amorphous HfO₂ with 6.7 OH/nm², MoCl5 adsorbed on a full inhibitor layer of butylphosphonic acid (bound by BuPO3H2 + OH* → PC4H10O3* + H2O; 3.3 per nm²), less one molecule per cell,, simulation cell cross-section 1.19 nm²
functional: optB88-vdW//r²SCAN+rVV10
remark: not checked against measurements; includes a rearrangement of the surface; one patch of a glass that a learned potential made
molecular ΔE_ads (negative for binding): -1.49 eV

outward diffusion of N at the Mo(111) surface, 1.9 N atoms/nm², from its most stable site 2.15 to 4.3 Å deep to that up to 2.15 Å deep
functional: r²SCAN+rVV10 on rescaled rev-vdW-DF2 geometries
effective barrier for the overall process, ZPE not included: 1.27 eV

ruthenium interstitial in amorphous GeSe₂, q = +2, average of the lowest-energy sites of the cells
functional: r²SCAN
remark: this method missed its lab check; a learned potential made the glass; the guest binds to a flaw of the glass in some cells
shortest interatomic distance from Ru: 2.35 Å

SiMe3(OMe) adsorbed on β-Si3N4(0001) with 6.0 F and 6.0 NH per nm², coverage 0.67 per nm², intact
functional: HSE06-D3//r²SCAN+rVV10
remark: not checked against measurements
E_slab+ads − E_slab − E_ads,free: -0.55 eV

the aqueous conversion of [Hg(SO4)(H2O)5] (octahedral, singlet, ligand bound by 1 sulfuryl O) to [Hg(SO4)(H2O)3] (seesaw, singlet, ligand bound by 1 sulfuryl O), balanced by liquid water; ligand, in any protonation state: sulfate
functional: PBE0-D3(BJ)/SMD//B3LYP-D4 with no outer waters
remark: not checked against measurements
standard Gibbs free energy change at 25 °C: 4.0 kJ/mol

CaSi₂ [R3̄m], calcium vacancy
functional: RPBE
remark: the same calculation in r2SCAN missed its lab check on diffusion in compounds
migration barrier in the basal plane: 1.11 eV
Ea for diffusion in the a–b plane, formation energy included, stoichiometric material at 300 °C: 1.92 eV

Zr–N hydrolysis step in wet etching of surface-oxidized zirconium nitride by aqueous acid (H₃O⁺ on the Zr(OH)₃-NH₂ cluster), microsolvated by 3 additional H2O, c(etchant) = 1 mol/L, bond hydrolysis
functional: LC-ωPBE-D3(BJ)/SMD//B3LYP-D4
remark: this method missed its lab check; the metal has fewer neighbors than in many solids, so may react far more easily than its film; the metal may hold too few waters; ωB97M-V's barriers on metals are below measured ones
overall free-energy barrier ΔG‡ (25 °C, largest climb from the reactants or any earlier minimum): 54.5 kJ/mol
log10 of the per-bond transition state theory rate in s⁻¹ at 25 °C in 1 M etchant: 3.2

the reaction CCHCCHO* + O* → CCHCCO* + OH* on Ru(10-11)
functional: harmonic transition-state theory on RPBE//rev-vdW-DF2
log10 of the site-normalized forward rate constant in s⁻¹ at unit coverages, 200 °C: -6.2
log10 of the site-normalized forward rate constant in s⁻¹ at unit coverages, 300 °C: -2.9
log10 of the site-normalized forward rate constant in s⁻¹ at unit coverages, 400 °C: -0.5
log10 of the reverse reaction rate per site in s⁻¹ at unit coverages and 300 °C: 0.1

reaction Ru(chd)(CO)3* → Ru(cyclo[CH2CHCHCHCHCH])(CO)3* + H* on Ru/Si-terminated CsCl-type RuSi(110), chd: 1,3-cyclohexadiene
functional: r²SCAN+rVV10//rev-vdW-DF2
remark: the same calculation in rev-vdW-DF2 missed its lab check; the barrier may be too low, as DFT didn't follow the whole path
energy barrier for the surface reaction from the adsorbed initial state: 0.94 eV
ETS − E(gas-phase reactant): 0.19 eV

C on S's site beside a vacancy of S across the layer in free-standing monolayer 2H-MoS2
functional: rev-vdW-DF2
remark: not checked against measurements
formation energy when neutral (from graphite and α-S): 5.44 eV

ion-pair production in the gas phase (e + GaF₂(NH₂) → GaF(NH₂)⁺ + F⁻ + e)
functional: r²SCAN-D4//ωB97X-D3(BJ)
remark: not checked against measurements
0 K thermochemical threshold energy: 10.01 eV

Sn_In with added H near the a-HfO₂/a-In₃GaZn₂O₈ interface, in the amorphous In₃GaZn₂O₈, 1.5 Å away from interface 1
functional: TASK
remark: one site in one model; a metastable level in HSE06; the same calculation in HSE06 missed its lab check
+1/0 trap level above the valence band edge of amorphous In₃GaZn₂O₈: 1.57 eV

gaseous Hf(MeCp)⁺, singlet, cation of: (methylcyclopentadienyl)hafnium
functional: ωB97X-D3(BJ)
remark: a ground state's spin is unsure
vibrational zero-point energy: 3.062 eV

the gas-phase dissociative ionization e⁻ + BH2(NMe2) → BH(NMe2)⁺ + H + 2 e⁻
functional: ωB97M-V//ωB97X-D3(BJ)
remark: not checked against measurements
0 K thermochemical threshold energy: 10.83 eV

reaction Mo((CH3)3CN)(N(CH3)2)2* → Mo((CH3)3CN)(N(CH3)2)* + N(CH3)2* on Si-terminated hexagonal MoSi2(10-11)
functional: harmonic transition-state theory on rev-vdW-DF2
remark: this method missed its lab check on barriers; only an estimate, as no saddle converged
log10 of the forward rate constant in s⁻¹ at 200 °C: 9.0
log10 of the forward rate constant in s⁻¹ at 300 °C: 9.7
log10 of the forward rate constant in s⁻¹ at 400 °C: 10.2
log10 of the reverse reaction rate per site in s⁻¹ at unit coverages and 300 °C: 3.7

gas-phase reaction PH2(NHtBu) → PH2 + NHtBu
functional: ωB97M(2)//PBE0-D3(BJ)
remark: not checked against measurements
BDE_298: 308.3 kJ/mol

the reaction Ti(N(CH3)2)2(Cp)* → Ti(N(CH3)2)(Cp)* + N(CH3)2* on Si-terminated C49-TiSi2(021) (axes a < c < b)
functional: harmonic transition-state theory on rev-vdW-DF2
remark: this method missed its lab check on barriers; the saddle has no imaginary mode on a rigid slab
log10 of the forward rate constant in s⁻¹ at 200 °C: 11.0
log10 of the forward rate constant in s⁻¹ at 300 °C: 11.2
log10 of the forward rate constant in s⁻¹ at 400 °C: 11.4
log10 of the reverse reaction rate per site in s⁻¹ at unit coverages and 300 °C: 3.5

amorphous indium gallium zinc oxide with an atomic ratio of In:Ga:Zn = 2:2:1, O atom (bonded to 2 Ga and 1 Zn at 1.83 to 1.94 Å), defect-free quenched configuration #2
functional: r²SCAN
remark: such values missed their lab check; a learned potential made the glass
¹⁷O quadrupole coupling constant (C_Q): 5.06 MHz
EFG asymmetry parameter η: 0.63

triply charged cation [Fe(C₃H₄N₂)(H₂O)₅]³⁺ in water, octahedral, sextet, ligand bound by 1 ring N, protonated at ring N; ligand, in any protonation state: imidazole
functional: B3LYP-D4/C-PCM with no outer waters
highest harmonic vibrational frequency: 3804 cm-1

amorphous InGaZnO4 of low density (4.75 g/cm³), 24 Zn atoms, defect-free, quenched sample 6
functional: LAK on r²SCAN geometries
remark: such values missed their lab check; a learned potential made the glass
site-averaged absolute value of C_Q for ⁶⁷Zn (all Zn sites): 27.9 MHz
mean absolute value of C_Q (e²qQ/h) for ⁶⁷Zn in the 4 ZnO3 polyhedra: 49.9 MHz
mean absolute value of C_Q (e²qQ/h) for ⁶⁷Zn in the 18 ZnO4 polyhedra: 23.9 MHz

(101) surface of α-cristobalite SiO₂ with 4.9 fluorine atoms per square nanometer, etch step (*O)2SiF2 + HCl(g) → (*O)SiClF2 + *OH (HCl breaking the Si-O back bond; once the site has reacted with 1 HF), supercell cross-section 1.63 nm²
functional: HSE06-D3(BJ)//r²SCAN+rVV10 with a CCSD(T) cluster correction
remark: r2SCAN+rVV10 missed its lab check on barriers
activation barrier relative to the adsorbed reactants: 1.70 eV
relative TS energy (separated reactants = 0): 1.52 eV
reverse activation barrier: 1.03 eV
overall energy barrier (largest rise from any state to a later one): 1.70 eV

asymmetric 27.8° grain boundary (2 -8 7)/(-10 4 1) (Σ13) in CsCl-type NiAl
functional: RPBE
remark: not checked against measurements
grain boundary energy (γgb): 1.12 J m-2

gas-phase reaction Ru(cymene) + Si(OH)(NH2)3 → RuH(OSi(NH2)3)(cymene), second reactant: a molecular model of a silanol on nitride; surface modeled: silicon nitride; cymene: p-cymene
functional: ωB97X-D3(BJ) (ωB97X-V for some structures)
ΔS of reaction at 1 bar and 298 K: -213.3 J/(mol K)
ΔZPVE from reactants to products: 3.2 kJ/mol

wurtzite Al0.67Sc0.33N with In on 8.33% of the cation sites, stress-free, one quasi-random Al28Sc16In4N48 cell
functional: r²SCAN+rVV10
average Z*_Born(N) for directions perpendicular to c: -2.77 e
mean Z*∥(N), parallel to c: -2.94 e